SevenNet-0 (machine-learned potential) run on GaSc3 in I4/mmm, tetragonal (remark: doubtful: it relaxed to a cell whose proportions differ from the given one's by over 8%) finished: volume = 21.3 Å³/atom
DFT (PBEsol) run on BaCa2Sn4SrZn4 in C2/m, monoclinic (remark: doubtful) finished: density of states within about 0.4 eV of the Fermi level = 0.268 states/eV per atom